First-principles data

With RPBE//rev-vdW-DF2, we obtain for N(CH3)3/Ni(111) (remark: the same calculation in rev-vdW-DF2 missed its lab check) a surface binding energy of the adsorbate, E_b (negative if bound) of 0.00 eV and an energy of formation from CH4(g), NH3(g) and H2(g) of 3.17 eV.
Calculations on Ta3Ru5B2 in P4/mbm (geometry optimized at the r²SCAN level) with PBEsol yield a ρλ along the a axis at constant λ of 252 ×10⁻¹⁶ Ω m², a ρλ along the c axis at constant λ of 15.2 ×10⁻¹⁶ Ω m² and a ρ·λ (constant-MFP model, with ρ taken as 3/Tr σ) of 40.7 ×10⁻¹⁶ Ω m².
Calculations on atomic O adsorbed on hydroxylated β-Ga2O3(010), with 5.8 terminal OH and 5.8 bridging OH per nm² (coverage 0.73 per nm², reacted: O2H (with OH from the surface, on Ga)) with RPBE-D3//r2SCAN+rVV10 (remark: not checked against measurements; other products may be lower) yield a reaction energy for chemisorption from the gas, with reaction at the surface (negative = exothermic) of -1.93 eV.
Calculations on an S atom (bonded to H and C, and to Hf of the surface) of intact adsorbed EtSH on fluorinated (-111) facet of m-HfO2 (θ_F = 18.3 nm⁻²) (surface coverage 0.76 nm⁻²) with PBEsol ΔSCF on r2SCAN+rVV10 geometries (remark: not checked against measurements; the surface is metastable, as it has a lower form; a bond of the surface opens) yield a shift in sulfur 2p3/2 binding energy from that of sulfur bonded to hydrogen and carbon in ethanethiol vapour of 0.56 eV.
Calculations on atomic F adsorbed on α-cristobalite SiO2(101) with 4.9 single silanols per nm² (coverage 0.61 per nm²) with r2SCAN+rVV10 (remark: this method missed its lab check; at best metastable, as a reacted form is lower in r2SCAN+rVV10; a bond of the surface opens) yield an adsorption energy, negative when adsorption is favourable of -1.15 eV and a ΔE_ads relative to ½ F2(g) of -0.29 eV.
With ωB97X-D3(BJ), we obtain for gaseous RhCp(CO)(PF3) (name: carbonyl(cyclopentadienyl)(trifluorophosphine)rhodium) a ZPE correction of 2.848 eV.
With transition-state theory on r2SCAN+rVV10, we obtain for the reaction SiH3* → SiH2* + H* (decomposition of an adsorbed fragment; the group's H moves to a surface Si atom that is three or more bonds from its site, and its Si atom bonds to a surface Ge atom that is bonded to its site) at the two atoms of one dimer (Si-SiH3 and Ge-H) on (001)-(2×1) surface of Si, clean away from the reaction site (lateral cell area of 2.36 nm²) (remark: this method missed its lab check on barriers; a bare dimer is flat rather than buckled in some state; a lower path may exist; a spin crossing wasn't calculated; a structure isn't fully relaxed; its electronic state is in doubt) a log10(k/s⁻¹) at 400 °C of 6.1, a log10(k/s⁻¹) at 600 °C of 7.6, a log10(k/s⁻¹) at 800 °C of 8.5 and a log10(k/s⁻¹) at 1000 °C of 9.1.
With TASK on r2SCAN geometries, we obtain for InGaZnO4 (space group R3m) with 6.25% Al substitution on the Zn sublattice (7.7×10²⁰ cm⁻³) (host crystal with unmixed Ga and Zn layers at its undoped r2SCAN lattice constants, regularly spaced neutral dopants, without spin-orbit effects) (remark: not checked against measurements) an E_F − E_C (rigid-band approximation, undoped host at the same electron concentration) of 0.918 eV and a density of states at the Fermi energy for a rigid-band model of the pristine host with equal electron density of 1.5e+21 per eV per cm³.